Computed values

Within PBE, the (010) surface of Zr3WRu2Si3 (space group Amm2) (17.7 Å film) (remark: doubtful: it includes the strain energy of another functional's geometry) is found to have an E_surf of 2.48 J/m². Within r2SCAN, Nb(Ti) in TiSi (space group Cmmm) (Nb doping level: 25%) is found to have a DOS within ~0.4 eV of E_F of 0.548 states/eV per atom.